{"compound": "HfF4(100) surface", "system": "reaction Hf(OiPr)3* + F* → Hf vacancy + HfF(OiPr)3(g) at a top Hf atom (originally bonded to 6 F), cell area 1.52 nm²", "method": "r2SCAN+rVV10", "remark": "not checked against measurements; a state may be metastable", "E_des of the etch product [eV]": 4.21}